{"compound": "amorphous oxide of In and Ga in the atomic ratio 1:1", "system": "O atom (bonded to 2 In and 1 Ga; 3.08 Å from the defect) at an O vacancy holding one H (charge +1; as H on metal; the missing O was bonded to 1 In and 3 Ga; nearest metals Ga at 1.8 Å, In at 2.0 Å, Ga at 2.5 Å, Ga at 2.7 Å and Ga at 3.0 Å)", "method": "r²SCAN", "remark": "not checked against measurements; a learned potential made the glass; without the cell's charged background, about 0.2 eV higher per unit of positive charge; with the core hole its sign may differ", "initial-state O 1s binding-energy shift (relative to its element's mean in the defect-free film) [eV]": 0.37, "initial-state O 1s binding-energy shift (relative to the same atom without the defect) [eV]": 0.22}
{"compound": "gas-phase dissociation Mo(NtBu)(NH2)2⁺ → Mo(NH2)2 + NtBu⁺ (rearranged)", "method": "ωB97M-V//ωB97X-D3(BJ)", "remark": "not checked against measurements", "dissociation energy at 0 K [eV]": 4.29}
{"compound": "gas-phase dissociation VO(OMe)2 → VO(OMe) + OCH3", "method": "ωB97M-V//ωB97X-D3(BJ)", "remark": "not checked against measurements; unsure, as CCSD(T) disagrees", "bond dissociation energy at 0 K [eV]": 4.09}
{"compound": "tetragonal PbTiO3", "space_group": "P4mm", "system": "Mg on Ti's site", "method": "DD-RSH-CAM", "remark": "may be too deep", "transition level above valence band (0/-1) [eV]": 0.38, "transition level below conduction band (0/-1) [eV]": 3.50, "transition level above valence band (-1/-2) [eV]": 0.64, "transition level below conduction band (-1/-2) [eV]": 3.24}
{"compound": "amorphous oxide with a metal composition of In:Ga:Zn = 4:1:1", "system": "O atom (neighbours In at 2.17 Å (which has 6 O), In at 2.20 Å (6 O), In at 2.22 Å (5 O), In at 2.35 Å (6 O); 3.88 Å from the defect) at an O vacancy holding one H (charge +1; as H on metal; the missing O was bonded to 4 In; nearest metals In at 2.0 Å, In at 2.1 Å, In at 2.2 Å, In at 2.8 Å and In at 3.7 Å)", "method": "LAK ΔSCF on r2SCAN geometries", "remark": "not checked against measurements; a learned potential made the glass; without the cell's charged background, about 0.2 eV higher per unit of positive charge", "core-level O 1s binding-energy shift (relative to its element's mean in the defect-free film) [eV]": 0.03}
{"compound": "In-doped m-ZrO2 (P21/c), 12.5 cat% In, with 3.12% compensating O vacancies", "system": "zero stress, one Zr28In4O62 special quasirandom structure (SQS)", "method": "r²SCAN", "remark": "not checked against measurements", "mean optical permittivity": 4.71}
{"compound": "[Ga(NH3)6]³⁺(aq)", "system": "octahedrally coordinated, singlet spin state", "method": "B3LYP-D4/C-PCM with no outer waters", "bond length from Ga to ammonia [Å]": 2.104}
{"compound": "H-passivated Si(001)-2×1, except at the reaction site, with a single subsurface Ga atom just below that site", "system": "reaction SiHCl3(g) → SiHCl2* + Cl* (dissociative adsorption) at the two atoms of one dimer (bare Si and bare Si), lateral cell area of 2.36 nm²", "method": "r2SCAN+rVV10", "zero-point correction to the activation barrier (from the adsorbed state) [eV]": -0.03, "zero-point correction to the transition-state energy (relative to the separated reactants) [eV]": -0.02, "zero-point correction to the adsorption energy before reaction [eV]": 0.01, "zero-point correction to the reaction energy (from the separated reactants to the product) [eV]": 0.01}
{"compound": "Na2Li5Sn4", "space_group": "R-3m", "system": "r2SCAN structure", "method": "PBEsol + Boltzmann transport with a constant mean free path", "remark": "not checked against measurements", "transverse orbital magnetoresistance Δρ/ρ (averaged over three axes, with field times mean free path at 100 T nm) [%]": 3.1, "transverse orbital magnetoresistance Δρ/ρ (averaged over three axes, with field times mean free path at 1000 T nm) [%]": 120, "longitudinal orbital magnetoresistance Δρ/ρ (averaged over three axes, with field times mean free path at 100 T nm) [%]": 1.0, "longitudinal orbital magnetoresistance Δρ/ρ (averaged over three axes, with field times mean free path at 1000 T nm) [%]": 34}
{"compound": "W (110), bare", "system": "reaction C5H13O2Si* + H2O → C5H14O2Si + OH* at a full inhibitor layer of trimethoxy(propyl)silane (bound by Si(nPr)(OMe)3 → SiC5H13O2* + CH2O* + ½ H2; 2.0 per nm²), surface cell area 1.48 nm², p = 10 Pa", "method": "transition-state theory on optB88-vdW//r2SCAN+rVV10", "remark": "r2SCAN+rVV10 missed its lab check on layers' densities and losses; a higher saddle may lie on the way; the reference surface relaxed to a lower form", "Arrhenius activation energy of the reaction from the adsorbed state (250 °C) [eV]": 0.19, "log10 of the rate constant of the reaction from the adsorbed state in s⁻¹ (250 °C)": 11.5, "log10 of the reaction probability per collision (250 °C)": -3.5}
{"compound": "third intermediate in the aqueous cleavage of the Si-N bond of Si(NH2)3-NHSiF3 (a cluster model of silicon nitride) by H3PO4", "system": "3 further explicit waters, etchant at 1 mol/L, associative path; at this point: adduct", "method": "B3LYP-D4/C-PCM", "Si-N distance (bond to the leaving group) [Å]": 2.043, "Si-O distance (new bond) [Å]": 1.680, "angle between the new bond and the bond to the leaving group [degrees]": 83}
{"compound": "wurtzite ZnO", "space_group": "P63mc", "system": "As on O's site, charge -1, no free-carrier scattering, 1e20 defects/cm³", "method": "HSE06 (partly with r2SCAN force constants) + T-matrix and Boltzmann transport", "remark": "the same calculation in r2SCAN missed its lab check on dopants that give free carriers; the defect's scattering is probably a little low", "lattice thermal conductivity at 300 K (perpendicular to c) [W/(m K)]": 30.2, "lattice thermal conductivity at 300 K (along c) [W/(m K)]": 32.2}
{"compound": "gas-phase reaction ZnBr2 + HF → ZnFBr + HBr", "method": "transition-state theory on r2SCAN-D4//PBE0-D3(BJ)", "remark": "not checked against measurements; the saddle lies below the separated products; the barrier from the reactants' complex may be much higher", "log10 of the rate per molecule in s⁻¹ under 100 Pa of the co-reactant (200 °C)": -0.4, "log10 of the rate per molecule in s⁻¹ under 100 Pa of the co-reactant (300 °C)": 0.9, "log10 of the rate per molecule in s⁻¹ under 100 Pa of the co-reactant (400 °C)": 1.4}
{"compound": "a parallel bilayer of InSe in AbbA BccB stacking", "system": "at -1% biaxial strain, sites lettered from the bottom, anions in capitals", "method": "optB86b-vdW", "remark": "not checked against measurements", "electrostatic potential step (vacuum above minus below) [mV]": -13.5, "interlayer shear mode of rigid layers [cm-1]": 12.8, "interlayer breathing mode of rigid layers [cm-1]": 23.1, "mean electrostatic potential at the upper layer's atoms minus the lower's [mV]": -13.1}
{"compound": "tetragonal P42/nmc HfO2 with Gd and Nb substituting 12.5% and 12.5% of the cations, respectively", "system": "zero stress, one Hf24Gd4Nb4O64 special quasirandom structure (SQS)", "method": "r2SCAN+rVV10", "effective coordination number of O": 3.1, "mean bond length of O [Å]": 2.123}
{"compound": "brookite TiO2 with 2 Sc substituting for Ti and 1 O vacancy per 16 formula units", "system": "most favorable arrangement found, no external stress", "method": "LDA", "remark": "the same calculation in r2SCAN+rVV10 missed its lab check; the rutile cell can't hold a distortion that may lower it; these methods wrongly put other TiO2 phases below rutile; the brookite cell's phonons weren't tested", "energy relative to the rutile phase [meV per formula unit]": -29.7}
{"compound": "gas-phase reaction Hacac → CH3C(O)CHCCH2 + H2O", "system": "Hacac: acetylacetone (enol)", "method": "rev-vdW-DF2//PBE0-D3(BJ)", "remark": "the same calculation in ωB97M-V missed its lab check on main-group barriers", "activation enthalpy at 298 K (one step) [kJ/mol]": 351.3}
{"compound": "B2 HfRu", "space_group": "Pm-3m", "system": "r2SCAN-optimized geometry", "method": "r2SCAN + Boltzmann transport with a constant mean free path", "remark": "this method missed its lab check", "apparent carrier density from the size of the mean Hall coefficient at 295 K [×10²² cm⁻³]": 1.48, "Hall mobility at 295 K per nm of mean free path [cm²/(V s)]": 1.82}
{"compound": "gaseous Y(SiH3)3", "system": "name: tris(silyl)yttrium", "method": "binary-encounter-Bethe (BEB) theory on Hartree-Fock orbitals with an ωB97M-V threshold", "remark": "not checked against measurements; Hartree-Fock's electronic state may differ from DFT's", "peak total electron-impact ionization cross section [Å²]": 19.5, "electron energy at the peak of the ionization cross section [eV]": 55}
{"compound": "β-Si3N4", "system": "C_Si–Hf_Si complex, charge 0, C1 but nearly Cs symmetry, local vibrational mode: the highest of 2, mainly a stretch of N-C", "method": "r²SCAN", "harmonic wavenumber [cm-1]": 1327, "harmonic wavenumber (¹³C in place of ¹²C at the defect's C) [cm-1]": 1297, "harmonic wavenumber (¹⁵N in place of ¹⁴N at an N 1.35 Å from the defect's C) [cm-1]": 1313}
{"compound": "rutile TiO2 with 1 Mg for Ti and 1 O vacancy in 8 formula units", "system": "lowest arrangement found, (110) film clamped to the lattice of IrO2, space group Cm", "method": "r2SCAN+rVV10", "remark": "not checked against measurements; for one orientation of the dopants", "strain energy relative to the stress-free cell [meV per formula unit]": 95.2, "mean in-plane stress (positive if tensile) [GPa]": 3.6, "strain imposed on the film's plane through the basal lattice constant (positive if tensile) [%]": -2.72, "strain imposed on the film's plane through lattice constant c (positive if tensile) [%]": 5.99}
{"compound": "transition state for the gas-phase protolysis reaction IrF6 + HCl → IrClF5 + HF", "system": "quartet path, step 2 of 2", "method": "ωB97X-D3(BJ)", "Ir-F distance (bond that the reaction breaks) [Å]": 2.57, "Ir-F Mayer bond order (bond that the reaction breaks)": 0.17, "H-Cl distance (bond that the reaction breaks) [Å]": 3.72, "H-Cl Mayer bond order (bond that the reaction breaks)": 0.00, "Ir-Cl distance (bond that the reaction forms) [Å]": 2.96, "Ir-Cl Mayer bond order (bond that the reaction forms)": 0.21}
{"compound": "an isolated pair of neutral Cu and Nb atoms", "system": "lowest electronic state found, spin-unrestricted", "method": "scalar-relativistic r2SCAN", "expectation value of S² (0.3 Å apart)": 2.00, "expectation value of S² (0.35 Å apart)": 2.01, "expectation value of S² (0.4 Å apart)": 2.01, "expectation value of S² (0.45 Å apart)": 2.01, "expectation value of S² (0.5 Å apart)": 2.02, "expectation value of S² (0.6 Å apart)": 6.03}
{"compound": "monoclinic HfO2", "space_group": "P21/c", "system": "O_i defect, total magnetization (μB): 0 for q = +2, 1 for q = +1", "method": "HISS", "remark": "a lower electronic state was found; such values missed their lab check", "relaxation energy (charge +2, from the geometry of charge +1) [eV]": 2.26, "Huang Rhys factor (charge +2, from the geometry of charge +1)": 38, "effective phonon energy (charge +2, along the +2/+1 configuration coordinate) [meV]": 57, "relaxation energy (charge +1, from the geometry of charge +2) [eV]": 4.55, "Huang Rhys factor (charge +1, from the geometry of charge +2)": 160, "effective phonon energy (charge +1, along the +2/+1 configuration coordinate) [meV]": 28}